Computed values

Q: What does r2SCAN+rVV10 give for the reaction O-Co(C5H5)* + H2 → O-CoH* + CpH (co-reactant's ligand exchange; following O-H* + CoCp2 → O-Co(C5H5)* + CpH; the grafted Co is bonded to one O and one OH of the surface) on hydroxylated α-cristobalite SiO2(101) with 4.9 single silanols per nm² (slab model with a 1.63 nm² lateral cell) (remark: the reference surface isn't in its lowest form)?
A: The Bader charge of the reacting Co atom at the transition state is 0.87 e.